formula & space group & system & method & remark & N(E) within ~0.4 eV of EF [states/eV per atom] \\
\hline
Li7Pb2 & Cmmm & Cd substituting for Pb (next to 13 Li and 1 Pb), 1 in 8 & PW91 & - & 0.224 \\
GaIn2As2Sb & P3m1, no. 156 & neutral As_Ga defect, 24 atoms per supercell & PBEsol & doubtful & 0.127 \\
Sc5InN5Sb & P3m1, no. 156 & - & PBEsol & doubtful & 0.195 \\
Co9WTa2 & R3m, no. 160 & - & r2SCAN & - & 0.820 \\
titanium aluminide (TiAl) & C2/m, no. 12 & Nb_Ti defect, 1 out of 18 & PBE & - & 0.681 \\
AlRu2Nb & Fm-3m, no. 225 & neutral Nb_Ru defect, 32 atoms per supercell & LDA & - & 0.362 \\
Co2LaGe & R-3m, no. 166 & - & LDA & - & 0.956 \\
Cu2LiP2 & I4/mmm, no. 139 & neutral Cu_P defect, 25 atoms per supercell & vdW-DF-C09 & - & 0.261 \\